Calculated properties

compound & space group & functional & result \\
\hline
Ag3B5O9 & P212121 & HSE06 & calculated band gap 3.25 eV \\
SrNdCrO4(110) slab & I4mm & r2SCAN & surface energy 1.38 J/m2 \\